Simulation summary

With r2SCAN on r2SCAN+rVV10 geometries, we obtain for 2H-MoTe₂ (P63/mmc) substitutionally doped with titanium to 5.4×10²⁰ cm⁻³ (4.17% of the molybdenum sites) (bulk layered crystal, periodic array of neutral dopants, at the undoped r2SCAN+rVV10 lattice, site symmetry mm2, no spin-orbit coupling) (remark: not checked against measurements; another form is close in energy, and other methods may prefer it; its carriers are neither clearly free nor bound; the valence band edge is ill-defined) a theoretical mean energy of the minority-spin in-gap impurity band above the valence band maximum of 0.21 eV, a theoretical lowest energy of the in-gap impurity band in the minority-spin channel with respect to the valence band edge of 0.17 eV, a theoretical in-gap IB maximum, E_max − Ev (minority spin) of 0.28 eV, a percentage occupancy of the spin-down (minority) impurity band in the gap of 1 %, a degree of localisation on Ti of the minority-spin impurity band in the gap of 11 % and a contribution from the neighbours of Ti to the impurity band in the band gap (minority spin) of 8 %.
Calculations on 2H-MoSe₂ (P63/mmc) substitutionally doped with iron to 6.7×10²⁰ cm⁻³ (4.17% of the molybdenum sites) (bulk layered crystal, periodic array of neutral dopants, at the undoped r2SCAN+rVV10 lattice, site symmetry mm2, no spin-orbit coupling) with TASK on r2SCAN+rVV10 geometries (remark: not checked against measurements; another form is close in energy, and other methods may prefer it) yield a theoretical mean energy of the minority-spin in-gap impurity band above the valence band maximum of 0.96 eV, a theoretical lowest energy of the in-gap impurity band in the minority-spin channel with respect to the valence band edge of 0.80 eV, a theoretical in-gap IB maximum, E_max − Ev (minority spin) of 1.04 eV, a percentage occupancy of the spin-down (minority) impurity band in the gap of 0.0 %, a degree of localisation on Fe of the minority-spin impurity band in the gap of 48 % and a contribution from the neighbours of Fe to the impurity band in the band gap (minority spin) of 6 %.
With DFT (r2SCAN), we obtain for InAlP2 (P-4m2) with Si on 1.56% of the P sites (3.4×10²⁰ cm⁻³) (ordered alloy, periodic array of neutral dopants, at the undoped r2SCAN lattice, no spin-orbit coupling) (remark: not checked against measurements) a theoretical mean energy of the minority-spin in-gap impurity band above the valence band maximum of 0.27 eV, a theoretical lowest energy of the in-gap impurity band in the minority-spin channel with respect to the valence band edge of 0.15 eV, a theoretical in-gap IB maximum, E_max − Ev (minority spin) of 0.43 eV, a percentage occupancy of the spin-down (minority) impurity band in the gap of 2 %, a degree of localisation on Si of the minority-spin impurity band in the gap of 18 % and a contribution from the neighbours of Si to the impurity band in the band gap (minority spin) of 26 %.
Calculations on Zn-substituted 3C-SiC (F-43m) at a doping level of 3.0×10²¹ atoms/cm³ (6.25% of Si lattice positions) (periodic array of neutral dopants, at the undoped r2SCAN lattice, no spin-orbit coupling) with DFT (r2SCAN) (remark: not checked against measurements; its carriers are neither clearly free nor bound; the valence band edge is ill-defined) yield a theoretical mean energy of the minority-spin in-gap impurity band above the valence band maximum of 0.42 eV, a theoretical lowest energy of the in-gap impurity band in the minority-spin channel with respect to the valence band edge of 0.15 eV, a theoretical in-gap IB maximum, E_max − Ev (minority spin) of 0.68 eV, a percentage occupancy of the spin-down (minority) impurity band in the gap of 9 %, a degree of localisation on Zn of the minority-spin impurity band in the gap of 16 % and a contribution from the neighbours of Zn to the impurity band in the band gap (minority spin) of 40 %.
With LAK on r2SCAN geometries, we obtain for tin-doped InAs (F-43m) with a dopant concentration of 2.8×10²⁰ atoms/cm³ (1.56% of the arsenic replaced) (periodic array of neutral dopants, at the undoped r2SCAN+rVV10 lattice, no spin-orbit coupling) (remark: not checked against measurements; its carriers are neither clearly free nor bound; the valence band edge is ill-defined) a theoretical mean energy of the minority-spin in-gap impurity band above the valence band maximum of 0.11 eV, a theoretical lowest energy of the in-gap impurity band in the minority-spin channel with respect to the valence band edge of 0.07 eV, a theoretical in-gap IB maximum, E_max − Ev (minority spin) of 0.19 eV, a percentage occupancy of the spin-down (minority) impurity band in the gap of 63 %, a degree of localisation on Sn of the minority-spin impurity band in the gap of 18 % and a contribution from the neighbours of Sn to the impurity band in the band gap (minority spin) of 15 %.